tetragonal Hf₂MoCo [P4/mmm] by r2SCAN → N(EF) including spin-orbit coupling 0.76 per eV per atom
Cs3Ce2PuSe6 [C2/m] by r²SCAN+rVV10 → opposite-spin valence band edge below the VBM 1.60 eV, opposite-spin conduction band edge above the CBM 0.60 eV